rutile titania, Pt-on-Ti substitution, charge +2, spin 1, about C1 symmetry, nucleus: Ti with 6 O at 1.81 to 2.14 Å, 2.14 Å from the atom with the most spin, mean of 2 alike by hybrid DFT (HSE06) (remark: hardly checked against measurements for such a metal) -> ⁴⁷Ti Fermi contact term a$_{iso}$ 1.25 MHz, ⁴⁷Ti anisotropic hyperfine coupling b (A∥ = a + 2b) -0.10 MHz